DFT results

| compound | space group | method | remark | result |
|---|---|---|---|---|
| CuMg2Sn | No. 11 | r²SCAN | - | colour parameter L* 84; CIE 1976 a* coordinate 1; CIELAB b* -1; CIELAB chroma C* 1 |
| Ge4TeSe3 | Pmn21 | HSE06 | - | calculated band gap E_g 0.88 eV |
| Ba2AtBrF2 | P4mm | r2SCAN+SOC | - | magnitude of the valence-band spin splitting 0.00 meV; spin splitting of the conduction band 0.00 meV |
| Br6FeIr | No. 163 | r2SCAN+U+rVV10 | - | electron effective mass 27.00 m0 |
| Ca2PtZn | No. 11 | r²SCAN | metallic, and in good metals electrons carry most of the heat | Pugh ratio (K/G) 2.24; compressional wave velocity 3.67 km/s; transverse speed of sound 1.94 km/s; average speed of sound 2.17 km/s; T_Debye 223 K; minimum lattice thermal conductivity 0.50 W/m·K |
| IrOPPa | No. 129 | r²SCAN | - | ΔE_f -2.09 eV/atom |
| AuSSb | No. 198 | r²SCAN | - | plasma frequency 3.03 eV; root mean square (RMS) electron velocity on the Fermi surface 3.49 ×10⁵ m/s; ρλ 21.1 ×10⁻¹⁶ Ω m² |
| AlBi2K3 | No. 72 | r2SCAN+rVV10 | - | occupied Bi 6p band center relative to the valence band maximum -1.22 eV |